DFT results

SnF3 (Fm-3m), holes by HSE06 + spin-orbit coupling -> absolute Seebeck coefficient S(T = 600 K) at doping level N = 1e+18 cm⁻³ 748 μV K⁻¹, absolute Seebeck coefficient S(T = 600 K) at doping level N = 1e+19 cm⁻³ 550 μV K⁻¹, absolute Seebeck coefficient S(T = 600 K) at doping level N = 1e+20 cm⁻³ 351 μV K⁻¹, absolute Seebeck coefficient S(T = 600 K) at doping level N = 1e+21 cm⁻³ 150 μV K⁻¹
CsNa2Cl3·2H2O (C2/c), conduction electrons by r2SCAN + spin-orbit coupling -> absolute Seebeck coefficient S(T = 600 K) at doping level N = 1e+18 cm⁻³ -475 μV K⁻¹, absolute Seebeck coefficient S(T = 600 K) at doping level N = 1e+19 cm⁻³ -280 μV K⁻¹, absolute Seebeck coefficient S(T = 600 K) at doping level N = 1e+20 cm⁻³ -111 μV K⁻¹
AuInS (P21/c), conduction electrons by HSE06 + spin-orbit coupling -> absolute Seebeck coefficient S(T = 600 K) at doping level N = 1e+18 cm⁻³ -600 μV K⁻¹, absolute Seebeck coefficient S(T = 600 K) at doping level N = 1e+19 cm⁻³ -403 μV K⁻¹, absolute Seebeck coefficient S(T = 600 K) at doping level N = 1e+20 cm⁻³ -211 μV K⁻¹, absolute Seebeck coefficient S(T = 600 K) at doping level N = 1e+21 cm⁻³ -72 μV K⁻¹
Y3Mg2Sb3O14 (R-3m), conduction electrons by HSE06 + spin-orbit coupling -> absolute Seebeck coefficient S(T = 600 K) at doping level N = 1e+18 cm⁻³ -467 μV K⁻¹, absolute Seebeck coefficient S(T = 600 K) at doping level N = 1e+19 cm⁻³ -272 μV K⁻¹, absolute Seebeck coefficient S(T = 600 K) at doping level N = 1e+20 cm⁻³ -106 μV K⁻¹
γ-DyH3, holes in the valence band by DFT-HSE06 -> absolute Seebeck coefficient S(T = 600 K) at doping level N = 1e+18 cm⁻³ 113 μV K⁻¹, absolute Seebeck coefficient S(T = 600 K) at doping level N = 1e+19 cm⁻³ 229 μV K⁻¹, absolute Seebeck coefficient S(T = 600 K) at doping level N = 1e+20 cm⁻³ 89 μV K⁻¹
PdSnSe4 (C2/m), conduction electrons by HSE06 + spin-orbit coupling -> absolute Seebeck coefficient S(T = 600 K) at doping level N = 1e+18 cm⁻³ -53 μV K⁻¹, absolute Seebeck coefficient S(T = 600 K) at doping level N = 1e+19 cm⁻³ -392 μV K⁻¹, absolute Seebeck coefficient S(T = 600 K) at doping level N = 1e+20 cm⁻³ -283 μV K⁻¹, absolute Seebeck coefficient S(T = 600 K) at doping level N = 1e+21 cm⁻³ -128 μV K⁻¹
ordered Ba1.5Sr0.5NF (Cm), holes in the valence band by HSE06 + spin-orbit coupling (remark: The holes are so heavy that they may hop rather than move in bands, which the calculation assumes) -> absolute Seebeck coefficient S(T = 600 K) at doping level N = 1e+18 cm⁻³ 861 μV K⁻¹, absolute Seebeck coefficient S(T = 600 K) at doping level N = 1e+19 cm⁻³ 662 μV K⁻¹, absolute Seebeck coefficient S(T = 600 K) at doping level N = 1e+20 cm⁻³ 464 μV K⁻¹, absolute Seebeck coefficient S(T = 600 K) at doping level N = 1e+21 cm⁻³ 266 μV K⁻¹
orthorhombic perovskite YScO3, conduction electrons by r2SCAN + spin-orbit coupling -> absolute Seebeck coefficient S(T = 600 K) at doping level N = 1e+18 cm⁻³ -817 μV K⁻¹, absolute Seebeck coefficient S(T = 600 K) at doping level N = 1e+19 cm⁻³ -618 μV K⁻¹, absolute Seebeck coefficient S(T = 600 K) at doping level N = 1e+20 cm⁻³ -421 μV K⁻¹, absolute Seebeck coefficient S(T = 600 K) at doping level N = 1e+21 cm⁻³ -233 μV K⁻¹
SrRh2B2 (Fddd), holes by HSE06 + spin-orbit coupling -> absolute Seebeck coefficient S(T = 600 K) at doping level N = 1e+18 cm⁻³ 14 μV K⁻¹, absolute Seebeck coefficient S(T = 600 K) at doping level N = 1e+19 cm⁻³ 14 μV K⁻¹, absolute Seebeck coefficient S(T = 600 K) at doping level N = 1e+20 cm⁻³ 16 μV K⁻¹, absolute Seebeck coefficient S(T = 600 K) at doping level N = 1e+21 cm⁻³ 34 μV K⁻¹
Zn2NBr (Pna21), electrons by r2SCAN + spin-orbit coupling -> absolute Seebeck coefficient S(T = 600 K) at doping level N = 1e+18 cm⁻³ -400 μV K⁻¹, absolute Seebeck coefficient S(T = 600 K) at doping level N = 1e+19 cm⁻³ -210 μV K⁻¹, absolute Seebeck coefficient S(T = 600 K) at doping level N = 1e+20 cm⁻³ -69 μV K⁻¹
K2Au2P2Se6 (C2/m), conduction electrons by HSE06 + spin-orbit coupling -> absolute Seebeck coefficient S(T = 600 K) at doping level N = 1e+18 cm⁻³ -525 μV K⁻¹, absolute Seebeck coefficient S(T = 600 K) at doping level N = 1e+19 cm⁻³ -329 μV K⁻¹, absolute Seebeck coefficient S(T = 600 K) at doping level N = 1e+20 cm⁻³ -154 μV K⁻¹, absolute Seebeck coefficient S(T = 600 K) at doping level N = 1e+21 cm⁻³ -48 μV K⁻¹
Ca3Ir(CN)3 (P63/m), conduction electrons by r2SCAN + spin-orbit coupling (remark: The undoped crystal's own electrons and holes change the coefficient by 10 μV/K or more up to 10¹⁸ per cm³ at 900 K, and the second set's often at heavier doping and lower temperature too. Those values hang on the gap, and on giving electrons and holes the same relaxation time. r2SCAN usually makes a gap too narrow. HSE06 gives these bands a gap of 1.43 eV) -> absolute Seebeck coefficient S(T = 600 K) at doping level N = 1e+18 cm⁻³ -552 μV K⁻¹, absolute Seebeck coefficient S(T = 600 K) at doping level N = 1e+19 cm⁻³ -356 μV K⁻¹, absolute Seebeck coefficient S(T = 600 K) at doping level N = 1e+20 cm⁻³ -171 μV K⁻¹, absolute Seebeck coefficient S(T = 600 K) at doping level N = 1e+21 cm⁻³ -50 μV K⁻¹
SrSb2O4 (C2/m), holes in the valence band by HSE06 + spin-orbit coupling -> absolute Seebeck coefficient S(T = 600 K) at doping level N = 1e+18 cm⁻³ 671 μV K⁻¹, absolute Seebeck coefficient S(T = 600 K) at doping level N = 1e+19 cm⁻³ 472 μV K⁻¹, absolute Seebeck coefficient S(T = 600 K) at doping level N = 1e+20 cm⁻³ 276 μV K⁻¹, absolute Seebeck coefficient S(T = 600 K) at doping level N = 1e+21 cm⁻³ 114 μV K⁻¹
wurtzite-stannite Cu2MgSiS4, holes in the valence band by HSE06 + spin-orbit coupling -> absolute Seebeck coefficient S(T = 600 K) at doping level N = 1e+18 cm⁻³ 656 μV K⁻¹, absolute Seebeck coefficient S(T = 600 K) at doping level N = 1e+19 cm⁻³ 458 μV K⁻¹, absolute Seebeck coefficient S(T = 600 K) at doping level N = 1e+20 cm⁻³ 270 μV K⁻¹, absolute Seebeck coefficient S(T = 600 K) at doping level N = 1e+21 cm⁻³ 128 μV K⁻¹
ScF3 (P6/mmm), holes in the valence band by HSE06 + spin-orbit coupling -> absolute Seebeck coefficient S(T = 600 K) at doping level N = 1e+18 cm⁻³ 834 μV K⁻¹, absolute Seebeck coefficient S(T = 600 K) at doping level N = 1e+19 cm⁻³ 636 μV K⁻¹, absolute Seebeck coefficient S(T = 600 K) at doping level N = 1e+20 cm⁻³ 438 μV K⁻¹, absolute Seebeck coefficient S(T = 600 K) at doping level N = 1e+21 cm⁻³ 239 μV K⁻¹
safflorite (CoAs2) (Pnnm), conduction electrons by r2SCAN + spin-orbit coupling (remark: The undoped crystal's own electrons and holes change the coefficient by 10 μV/K or more up to 10²¹ per cm³ at 300 K, up to 10²¹ at 600 K and up to 10²¹ at 900 K, and the second set's often at heavier doping and lower temperature too. Those values hang on the overlap, and on giving electrons and holes the same relaxation time. r2SCAN can close a real gap. HSE06 gives these bands no gap) -> absolute Seebeck coefficient S(T = 600 K) at doping level N = 1e+18 cm⁻³ -15 μV K⁻¹, absolute Seebeck coefficient S(T = 600 K) at doping level N = 1e+19 cm⁻³ -15 μV K⁻¹, absolute Seebeck coefficient S(T = 600 K) at doping level N = 1e+20 cm⁻³ -15 μV K⁻¹, absolute Seebeck coefficient S(T = 600 K) at doping level N = 1e+21 cm⁻³ -14 μV K⁻¹
ReO2F3 (P21/c), conduction electrons by HSE06 + spin-orbit coupling (remark: The electrons are so heavy that they may hop rather than move in bands, which the calculation assumes) -> absolute Seebeck coefficient S(T = 600 K) at doping level N = 1e+18 cm⁻³ -839 μV K⁻¹, absolute Seebeck coefficient S(T = 600 K) at doping level N = 1e+19 cm⁻³ -640 μV K⁻¹, absolute Seebeck coefficient S(T = 600 K) at doping level N = 1e+20 cm⁻³ -442 μV K⁻¹, absolute Seebeck coefficient S(T = 600 K) at doping level N = 1e+21 cm⁻³ -242 μV K⁻¹
La3Au3Sb4 (I-43d), conduction electrons by r2SCAN + spin-orbit coupling (remark: The undoped crystal's own electrons and holes change the coefficient by 10 μV/K or more up to 10¹⁸ per cm³ at 600 K and up to 10¹⁹ at 900 K, and the second set's often at heavier doping and lower temperature too. Those values hang on the gap, and on giving electrons and holes the same relaxation time. r2SCAN usually makes a gap too narrow. HSE06 gives these bands a gap of 0.77 eV) -> absolute Seebeck coefficient S(T = 600 K) at doping level N = 1e+18 cm⁻³ -548 μV K⁻¹, absolute Seebeck coefficient S(T = 600 K) at doping level N = 1e+19 cm⁻³ -379 μV K⁻¹, absolute Seebeck coefficient S(T = 600 K) at doping level N = 1e+20 cm⁻³ -205 μV K⁻¹, absolute Seebeck coefficient S(T = 600 K) at doping level N = 1e+21 cm⁻³ -70 μV K⁻¹
SnGeO3 (R-3), holes in the valence band by r2SCAN + spin-orbit coupling -> absolute Seebeck coefficient S(T = 600 K) at doping level N = 1e+18 cm⁻³ 503 μV K⁻¹, absolute Seebeck coefficient S(T = 600 K) at doping level N = 1e+19 cm⁻³ 308 μV K⁻¹, absolute Seebeck coefficient S(T = 600 K) at doping level N = 1e+20 cm⁻³ 133 μV K⁻¹
ordered Ba0.75Sr0.25O (Cmmm), conduction electrons by r2SCAN + spin-orbit coupling -> absolute Seebeck coefficient S(T = 600 K) at doping level N = 1e+18 cm⁻³ -594 μV K⁻¹, absolute Seebeck coefficient S(T = 600 K) at doping level N = 1e+19 cm⁻³ -398 μV K⁻¹, absolute Seebeck coefficient S(T = 600 K) at doping level N = 1e+20 cm⁻³ -213 μV K⁻¹, absolute Seebeck coefficient S(T = 600 K) at doping level N = 1e+21 cm⁻³ -72 μV K⁻¹
YAuTe2 (Amm2), holes in the valence band by r2SCAN + spin-orbit coupling (remark: The undoped crystal's own electrons and holes change the coefficient by 10 μV/K or more up to 10²¹ per cm³ at 300 K, up to 10²¹ at 600 K and up to 10²¹ at 900 K, and the second set's often at heavier doping and lower temperature too. Those values, of which some even have their sign reversed, hang on the overlap, and on giving electrons and holes the same relaxation time. r2SCAN can close a real gap. HSE06 gives these bands no gap) -> absolute Seebeck coefficient S(T = 600 K) at doping level N = 1e+18 cm⁻³ -3 μV K⁻¹, absolute Seebeck coefficient S(T = 600 K) at doping level N = 1e+19 cm⁻³ -3 μV K⁻¹, absolute Seebeck coefficient S(T = 600 K) at doping level N = 1e+20 cm⁻³ -3 μV K⁻¹, absolute Seebeck coefficient S(T = 600 K) at doping level N = 1e+21 cm⁻³ -5 μV K⁻¹
LaPdScTe3 (P21/m), holes in the valence band by HSE06 + spin-orbit coupling -> absolute Seebeck coefficient S(T = 600 K) at doping level N = 1e+18 cm⁻³ -8 μV K⁻¹, absolute Seebeck coefficient S(T = 600 K) at doping level N = 1e+19 cm⁻³ 2 μV K⁻¹, absolute Seebeck coefficient S(T = 600 K) at doping level N = 1e+20 cm⁻³ 63 μV K⁻¹, absolute Seebeck coefficient S(T = 600 K) at doping level N = 1e+21 cm⁻³ 12 μV K⁻¹
BaSe2O5 (P21/c), holes in the valence band by HSE06 + spin-orbit coupling (remark: The holes are so heavy that they may hop rather than move in bands, which the calculation assumes) -> absolute Seebeck coefficient S(T = 600 K) at doping level N = 1e+18 cm⁻³ 790 μV K⁻¹, absolute Seebeck coefficient S(T = 600 K) at doping level N = 1e+19 cm⁻³ 592 μV K⁻¹, absolute Seebeck coefficient S(T = 600 K) at doping level N = 1e+20 cm⁻³ 394 μV K⁻¹, absolute Seebeck coefficient S(T = 600 K) at doping level N = 1e+21 cm⁻³ 195 μV K⁻¹
ordered Hg0.75Cd0.25S (I-42m), holes in the valence band by HSE06 + spin-orbit coupling -> absolute Seebeck coefficient S(T = 600 K) at doping level N = 1e+18 cm⁻³ 659 μV K⁻¹, absolute Seebeck coefficient S(T = 600 K) at doping level N = 1e+19 cm⁻³ 462 μV K⁻¹, absolute Seebeck coefficient S(T = 600 K) at doping level N = 1e+20 cm⁻³ 267 μV K⁻¹, absolute Seebeck coefficient S(T = 600 K) at doping level N = 1e+21 cm⁻³ 101 μV K⁻¹
Sr2Zn3(PO4)2(TeO3)2 (P21/c), holes in the valence band by r2SCAN + spin-orbit coupling (remark: The holes are so heavy that they may hop rather than move in bands, which the calculation assumes) -> absolute Seebeck coefficient S(T = 600 K) at doping level N = 1e+18 cm⁻³ 792 μV K⁻¹, absolute Seebeck coefficient S(T = 600 K) at doping level N = 1e+19 cm⁻³ 593 μV K⁻¹, absolute Seebeck coefficient S(T = 600 K) at doping level N = 1e+20 cm⁻³ 394 μV K⁻¹, absolute Seebeck coefficient S(T = 600 K) at doping level N = 1e+21 cm⁻³ 191 μV K⁻¹
orthorhombic RuB2, holes in the valence band by HSE06 + spin-orbit coupling -> absolute Seebeck coefficient S(T = 600 K) at doping level N = 1e+18 cm⁻³ 2 μV K⁻¹, absolute Seebeck coefficient S(T = 600 K) at doping level N = 1e+19 cm⁻³ 2 μV K⁻¹, absolute Seebeck coefficient S(T = 600 K) at doping level N = 1e+20 cm⁻³ 2 μV K⁻¹, absolute Seebeck coefficient S(T = 600 K) at doping level N = 1e+21 cm⁻³ 2 μV K⁻¹
ordered CuIn0.5Ga0.5S2 (I-42m), conduction electrons by HSE06 + spin-orbit coupling -> absolute Seebeck coefficient S(T = 600 K) at doping level N = 1e+18 cm⁻³ -364 μV K⁻¹, absolute Seebeck coefficient S(T = 600 K) at doping level N = 1e+19 cm⁻³ -180 μV K⁻¹, absolute Seebeck coefficient S(T = 600 K) at doping level N = 1e+20 cm⁻³ -60 μV K⁻¹
CaMg2N2 (P-3m1), conduction electrons by HSE06 + spin-orbit coupling -> absolute Seebeck coefficient S(T = 600 K) at doping level N = 1e+18 cm⁻³ -409 μV K⁻¹, absolute Seebeck coefficient S(T = 600 K) at doping level N = 1e+19 cm⁻³ -220 μV K⁻¹, absolute Seebeck coefficient S(T = 600 K) at doping level N = 1e+20 cm⁻³ -110 μV K⁻¹
MgGa2SnO6 (R3), holes by r2SCAN + spin-orbit coupling -> absolute Seebeck coefficient S(T = 600 K) at doping level N = 1e+18 cm⁻³ 833 μV K⁻¹, absolute Seebeck coefficient S(T = 600 K) at doping level N = 1e+19 cm⁻³ 634 μV K⁻¹, absolute Seebeck coefficient S(T = 600 K) at doping level N = 1e+20 cm⁻³ 436 μV K⁻¹, absolute Seebeck coefficient S(T = 600 K) at doping level N = 1e+21 cm⁻³ 243 μV K⁻¹
NaSrP (P-62m), electrons by r2SCAN + spin-orbit coupling -> absolute Seebeck coefficient S(T = 600 K) at doping level N = 1e+18 cm⁻³ -499 μV K⁻¹, absolute Seebeck coefficient S(T = 600 K) at doping level N = 1e+19 cm⁻³ -304 μV K⁻¹, absolute Seebeck coefficient S(T = 600 K) at doping level N = 1e+20 cm⁻³ -136 μV K⁻¹, absolute Seebeck coefficient S(T = 600 K) at doping level N = 1e+21 cm⁻³ -54 μV K⁻¹
ordered MgTe0.75Se0.25 (R3m), conduction electrons by r2SCAN + spin-orbit coupling -> absolute Seebeck coefficient S(T = 600 K) at doping level N = 1e+18 cm⁻³ -401 μV K⁻¹, absolute Seebeck coefficient S(T = 600 K) at doping level N = 1e+19 cm⁻³ -211 μV K⁻¹, absolute Seebeck coefficient S(T = 600 K) at doping level N = 1e+20 cm⁻³ -75 μV K⁻¹
NaLuS2 (R-3m), electrons by HSE06 + spin-orbit coupling -> absolute Seebeck coefficient S(T = 600 K) at doping level N = 1e+18 cm⁻³ -619 μV K⁻¹, absolute Seebeck coefficient S(T = 600 K) at doping level N = 1e+19 cm⁻³ -422 μV K⁻¹, absolute Seebeck coefficient S(T = 600 K) at doping level N = 1e+20 cm⁻³ -230 μV K⁻¹, absolute Seebeck coefficient S(T = 600 K) at doping level N = 1e+21 cm⁻³ -79 μV K⁻¹